crystal  system  method  remark  quadrupole coupling C_Q of ⁷¹Ga [MHz]  field-gradient asymmetry η
InGaZnO$_4$ (amorphous, low density, 5.53 g/cm³)  Ga atom (bonded to 5 O at 1.88 to 2.02 Å), defect-free, quenched sample 8  DFT-r2SCAN  such values missed their lab check; a learned potential made the glass  -13.4  0.83